First-principles data

r2SCAN+D3(BJ)-ATM predicts that LuInV2O8 [I-4m2, #119] has a formation enthalpy of -2.74 eV/atom.
mBEEF gives LaMnSi3 [I4mm, #107] a formation enthalpy of -0.26 eV/atom.
SOGGA gives Ag2GeSiS4 [Fmm2] (remark: doubtful: it includes the strain energy of another functional's geometry) a formation enthalpy of -0.30 eV/atom.
MS-PBEl predicts that SnTe3 [P4/mmm] has a formation enthalpy of -0.09 eV/atom.
DFT (PBEsol) gives MoRh [P2/m, #10] a formation enthalpy of -0.21 eV/atom.
r2SCAN+SOC gives MgAu2ZnSn [P3m1, #156] a formation enthalpy of -0.30 eV/atom.
N12 predicts that CsRbKAt3 [C2/m, #12] has a formation enthalpy of -1.43 eV/atom.
PET-OMAD-S (machine-learned potential) gives Ca3As2P [P-62m, #189] a formation enthalpy of -1.11 eV/atom.
hybrid DFT (HSE06) predicts that PtAu2Cu4 [I4/mmm, #139] has a formation enthalpy of -0.05 eV/atom.
AM05 gives La2AuAl7 [P-4m2] (remark: doubtful: it includes the strain energy of another functional's geometry) a formation enthalpy of -0.45 eV/atom.
OFR2 gives Ti2MoNbC4 [P4mm, #99] a formation enthalpy of -0.72 eV/atom.
MACE-MPA-0 (machine-learned potential) predicts that CoNiAu2Sn8 [I4/mmm] has a formation enthalpy of -0.12 eV/atom.
PET-MAD-S 1.6 (machine-learned potential) gives ZrIn2Ga [I4/mmm] a formation enthalpy of -0.40 eV/atom.
vdW-DF2 predicts that SrZnOTe [P63mc] has a formation enthalpy of -1.83 eV/atom.
SOGGA11 predicts that CsIrTe2 [P6_3/mmc, #194] has a formation enthalpy of -0.39 eV/atom.
DFT (r2SCAN) predicts that TiMoRu6 [P4/mmm, #123] (remark: doubtful: it includes the strain energy of another functional's geometry) has a formation enthalpy of -0.09 eV/atom.
r2SCAN+rVV10 predicts that Sr2MnSO6 [Fm-3m, #225] (remark: not the ground state; doubtful: it includes the strain energy of another functional's geometry) has a formation enthalpy of -2.25 eV/atom.
DFT (r2SCAN) gives PtIr3Ge2Si2 [Amm2, #38] a formation enthalpy of -0.31 eV/atom.
DFT (PBEsol) gives K2BaMgP2 [P-4m2, #115] a formation enthalpy of -0.52 eV/atom.
rSCAN predicts that Rb2Li2ZrTe4 [C222, #21] (remark: doubtful: it includes the strain energy of another functional's geometry) has a formation enthalpy of -1.20 eV/atom.
MS0 predicts that Na2AgAuF8 [Fmmm, #69] has a formation enthalpy of -1.76 eV/atom.
MS-PBEl gives TiCu4Al [Cmmm, #65] a formation enthalpy of -0.25 eV/atom.
DFT-LDA gives YK2BiSeS3 [Pm] (remark: doubtful: it includes the strain energy of another functional's geometry) a formation enthalpy of -1.42 eV/atom.
SCAN+rVV10 gives TiTaWPt [F-43m, #216] a formation enthalpy of -0.55 eV/atom.